| Compound | Space group | Functional | Remark | Formation enthalpy [eV/atom] |
|---|---|---|---|---|
| Cs2K2ZnBi2 | R-3m | SevenNet-0 (machine-learned potential) | - | -0.33 |
| HgTlCl | P4/nmm | HSE06 | doubtful: it includes the strain energy of another functional's geometry | -0.67 |